Simulation summary

BaSrMgTe3 (Cmcm) by PBEsol → cell volume per atom 35.4 Å^3/atom
Ca2NiN2 (C2/m) by PBEsol → calculated Eg 0.00 eV
Lu3AlC (Pm-3m), on the lattice of Y3AlC by HSEsol (remark: without LO-TO splitting) → highest Γ-point phonon frequency 371 cm-1
AlInSi2S6 (Cm) by PBEsol+D3(BJ) (remark: doubtful: it includes the strain energy of another functional's geometry) → formation energy -0.74 eV/atom